- S substituting for Co at the coincidence interface of Si-terminated CoSi2(111) with Ti(0001), one solute atom per 0.86 nm², matched at 7:12 surface cells, rotated by 10.9°, Ti strained by -2.2% and -2.2%: r²SCAN (remark: not checked against measurements; an idealized interface, with no sites tried inside the Ti; the partner has distorted; the fracture surfaces are metastable; a lower, rearranged form isn't counted; the host has moments that may be an artifact; the interface was relaxed in a higher electronic state; the conductor would break within itself first) free-surface segregation energy from a substitutional site in bulk CoSi2 (negative if bound) (solute on the Ti fracture surface) -4.08 eV